First-principles data

We ran HSE06 + SOC on mobile electrons in LaNbO<sub>4</sub> (P2/c, no. 13) and found that its peak relaxation-time-normalized power factor at 300 K is 10 ×10¹⁰ W/(m K² s), its peak relaxation-time-normalized power factor at 600 K is 21 ×10¹⁰ W/(m K² s) and its peak relaxation-time-normalized power factor at 900 K is 26 ×10¹⁰ W/(m K² s).
We ran r2SCAN+U on CoCuMgO<sub>4</sub> (Imma, no. 74) (absolute temperature 600 K) and found that its lattice thermal conductivity κ<sub>L</sub> in the a direction is 18 W/(m·K), its LTC along the b-axis is 17 W/(m·K) and its κ<sub>ph</sub> ∥ c is 17 W/(m·K).
We ran r2SCAN and r2SCAN+rVV10 on Ba<sub>5</sub>Sb<sub>4</sub> (Cmce, no. 64) and found that its clamped-ion dielectric permittivity ε(∞) is 9.68, its lattice contribution to the static dielectric constant is 8.86, its refr. index is 3.11, its birefringence Δn is 0.004, its below-gap reflectance is 0.264 and its electronic polarizability is 65.0 Å³ per formula unit.
We ran r²SCAN on BaCa<sub>2</sub>O<sub>8</sub>V<sub>2</sub> (R-3, no. 148) (absolute temperature 300 K) and found that its cubic-to-harmonic force ratio in percent at classical thermal displacements is 15, its 100 × τ<sub>4ph</sub>⁻¹/τ<sub>total</sub>⁻¹ for heat-carrying modes is 13 and its percentage of lattice thermal conductivity from wave-like tunnelling is 18.